Calculated properties

The point defect H$_{i}$ in zinc-blende GeSi (space group F$\bar{4}$3m) (ordered approximant, net defect charge +1 e) was studied in hybrid DFT (HSE06), where its d$_{NN}$(H–Si) equals 1.56 Å, its d$_{NN}$(H–Ge) equals 1.68 Å, its distance from H to each of its 2nd to 4th closest Ge neighbours equals 3.09 Å and its distance from H to each of its 2nd to 4th closest Si neighbours equals 3.14 Å.